Within DFT-PBE, Al2Ga2PAs3 (Cm, No. 8) (-1% strain applied along the [100] axis) is found to have an electron effective mass of 0.10 electron masses.
Pb6CdSe2Te5 (R3m, No. 160) was studied in MACE-MPA-0 (machine-learned potential) (remark: without LO-TO splitting), where its highest zone-center phonon equals 135 cm⁻¹.
AlBN2 (Cm) (-0.8% biaxial strain in the (100) plane) was studied in DFT-PBEsol, where its volume equals 8.9 Å³ per atom.
C15 Co2Nb (Fd-3m, No. 227) (under biaxial strain of +1% in the (001) plane) was studied in DFT-PBEsol, where its calculated band gap equals 0.00 eV. Experimentally, unstrained Co2Nb (MgCu2 type, Fd-3m) has a band gap of 0 eV (a metal, no gap).
Within LDA (VWN), AlCuAg (Imm2, No. 44) (lattice parameters set to NiCuAl values) is found to have a calculated band gap of 0.00 eV.
cubic diamond (C) was studied in non-SCC DFTB (tight binding), where its calculated band gap equals 7.76 eV. In experiments on it, the band gap is 5.4 eV (diamond, 0 K).
Within PBE0@PBE, CaMgF4 (P4/mmm) (-2% biaxial strain in the (100) plane) is found to have a calculated band gap of 9.21 eV.
Within DFT (r2SCAN), Ag3Hg3P2 (Pmmm, No. 47) is found to have a density of states within about 0.2 eV of the Fermi level of 0.325 states/eV per atom.
Within DFT-PBE, AlInO3 (R32, No. 155) is found to have a bulk modulus of 187 GPa.
Within DFT (r2SCAN), InSn3 (Fm-3m) (+0.8% uniaxial strain along [111]) is found to have a volume of 27.2 Å³ per atom.
Within DFT-PBE, LaYSc2O6 (P4/mmm) is found to have a volume of 13.3 Å³ per atom.
SnPb4Se5 (I4/mmm, No. 139) was studied in GFN1-xTB (tight binding), where its volume equals 25.2 Å³ per atom.
Within PBE+U, tetragonal LaVO4 (I41/amd) is found to have a magnetic moment of 0.00 μB per atom.
Within DFT-PBEsol, a free-standing 2D crystal of HfSnS4 is found to have an ionization energy of 6.50 eV.
ZnPbSeTe (R3m, No. 160) was studied in DFT (LDA), where its volume equals 31.8 Å³ per atom.
Ga3InO6 (Cm, No. 8) (pressure: 4.5 GPa) was studied in DFT (LDA), where its calculated band gap equals 1.93 eV. In the lab, (In0.25Ga0.75)2O3 (alloy) shows a band gap of 4.55 eV (film).